Simulation summary

At the r2SCAN-D4//ωB97X-D3(BJ) level, the gas-phase insertion reaction of SiHCl with SiHCl<sub>3</sub> giving SiHCl<sub>2</sub>SiHCl<sub>2</sub> (remark: the same calculation in ωB97M-V missed its lab check on activation energies) shows a singlet TS enthalpy relative to isolated reactants (T = 298 K) of -14.3 kJ/mol.
At the PW6B95-D3(BJ)//ωB97X-D3(BJ) level, the gas-phase abstraction Cu(P(CH3)3)Cp + H → Cu(P(CH2)(CH3)2)Cp + H2 (remark: the same calculation in ωB97M-V missed its lab check on activation energies) shows an enthalpy barrier at 298 K with respect to the free reactants on the doublet potential energy surface of 24.2 kJ/mol.
According to PW6B95-D3(BJ)//ωB97X-D3(BJ), the reaction SiF<sub>2</sub>(CH<sub>3</sub>)(N(CH<sub>3</sub>)<sub>2</sub>) + HF → SiF<sub>3</sub>N(CH<sub>3</sub>)<sub>2</sub> + CH<sub>4</sub> in the gas phase (remark: the same calculation in ωB97M-V missed its lab check on activation energies) has a singlet TS enthalpy relative to isolated reactants (T = 298 K) of 123.4 kJ/mol.
According to PBE0-D3(BJ)//ωB97X-D3(BJ), the gas-phase protolysis W(CH3)6 + N2H4 → W(NH2NH)(CH3)5 + CH4 (remark: the same calculation in ωB97M-V missed its lab check on activation energies) has a singlet TS enthalpy relative to isolated reactants (T = 298 K) of 52.7 kJ/mol.
At the r2SCAN-D4//ωB97X-D3(BJ) level, the homogeneous gas-phase protolytic reaction between ReF<sub>6</sub> and CH<sub>3</sub>OH producing Re(CH<sub>3</sub>O)F<sub>5</sub> and HF (remark: the same calculation in ωB97M-V missed its lab check on activation energies; strong spin-orbit coupling is left out) shows an enthalpy barrier at 298 K with respect to the free reactants on the doublet potential energy surface of 21.9 kJ/mol.
At the r2SCAN-D4//ωB97X-D3(BJ) level, the gas-phase protolysis TaH3Cp2 + HBr → TaH2Cp2Br + H2 (remark: the same calculation in ωB97M-V missed its lab check on activation energies) shows a singlet TS enthalpy relative to isolated reactants (T = 298 K) of 48.1 kJ/mol.
According to PBE0-D3(BJ)//ωB97X-D3(BJ), the gas-phase reaction Ru(C2H5)Cp(CO)2 + Si(CH3)(OSiH3)3 → Ru(C2H5)(CH3)(CO)2 + Si(OSiH3)3(cyclo[CHCHCHCHCH]) (second reactant: a molecular model of a methyl; surface modeled: a low-k organosilicate) (remark: not checked against measurements; another of the model's groups binds in the highest saddle, which may lie too low; part of the path wasn't followed, so the barrier may be higher) has a singlet TS enthalpy relative to isolated reactants (T = 298 K) of 253.1 kJ/mol.
According to ωB97M-V//ωB97X-D3(BJ), the homogeneous gas-phase protolytic reaction between SiBr<sub>3</sub>F and HF producing SiBr<sub>2</sub>F<sub>2</sub> and HBr (remark: this method missed its lab check on activation energies) has a singlet TS enthalpy relative to isolated reactants (T = 298 K) of 104.6 kJ/mol.
At the r2SCAN-D4//ωB97X-D3(BJ) level, the homogeneous gas-phase protolytic reaction between Hf(CH<sub>3</sub>O)<sub>3</sub>(OH) and H<sub>2</sub>O producing Hf(CH<sub>3</sub>O)<sub>2</sub>(OH)<sub>2</sub> and CH<sub>3</sub>OH (remark: the same calculation in ωB97M-V missed its lab check on activation energies; the saddle lies below the separated products) shows a singlet TS enthalpy relative to isolated reactants (T = 298 K) of -25.6 kJ/mol.
According to ωB97M-V//ωB97X-D3(BJ), the gas-phase protolysis In(CH3)3 + CH3CH(CH3)OH → In(CH3CH(CH3)O)(CH3)2 + CH4 (remark: this method missed its lab check on activation energies) has a singlet TS enthalpy relative to isolated reactants (T = 298 K) of 29.5 kJ/mol.
At the PW6B95-D3(BJ)//ωB97X-D3(BJ) level, the gas-phase protolysis MoCp2Cl2 + HCl → MoCpCl3 + CpH (remark: the same calculation in ωB97M-V missed its lab check on activation energies; part of the path wasn't followed, so the barrier may be higher) shows a Δ‡H at 298 K (triplet PES, referenced to separated reactants) of 128.7 kJ/mol.
According to PBE0-D3(BJ)//ωB97X-D3(BJ), the protolytic ligand substitution of RhF<sub>6</sub>(g) with (CH<sub>3</sub>)<sub>3</sub>CNH<sub>2</sub>(g) that produces Rh((CH<sub>3</sub>)<sub>3</sub>CNH)F<sub>5</sub>(g) and releases HF(g) (remark: the same calculation in ωB97M-V missed its lab check on activation energies) has an enthalpic barrier on the quartet potential energy surface at 298 K with respect to infinitely separated reactants of -72.4 kJ/mol.
At the PBE0-D3(BJ)//ωB97X-D3(BJ) level, the gas-phase protolysis Ru(CH3)Cp(CO)2 + HI → Ru(CH3)I(CO)2 + CpH (remark: the same calculation in ωB97M-V missed its lab check on activation energies) shows a singlet TS enthalpy relative to isolated reactants (T = 298 K) of 99.0 kJ/mol.
At the ωB97M-V//ωB97X-D3(BJ) level, the gas-phase ligand exchange CuCl + GeH4 → CuH + GeH3Cl (remark: not checked against measurements; the saddle lies below the separated products) shows a singlet TS enthalpy relative to isolated reactants (T = 298 K) of 21.4 kJ/mol.
According to r2SCAN-D4//ωB97X-D3(BJ), the gas-phase abstraction pathway from Al(CH<sub>3</sub>)<sub>2</sub>Cl + NH<sub>2</sub> to Al(CH<sub>2</sub>)(CH<sub>3</sub>)Cl + NH<sub>3</sub> (remark: the same calculation in ωB97M-V missed its lab check on activation energies; the saddle lies below the separated products) has an enthalpy barrier at 298 K with respect to the free reactants on the doublet potential energy surface of -59.4 kJ/mol.
At the PBE0-D3(BJ)//ωB97X-D3(BJ) level, the ligand redistribution MoI<sub>4</sub>(g) + Zn(C<sub>2</sub>H<sub>5</sub>)<sub>2</sub>(g) → Mo(C<sub>2</sub>H<sub>5</sub>)I<sub>3</sub>(g) + Zn(C<sub>2</sub>H<sub>5</sub>)I(g) (remark: not checked against measurements) shows a Δ‡H at 298 K (triplet PES, referenced to separated reactants) of -19.2 kJ/mol.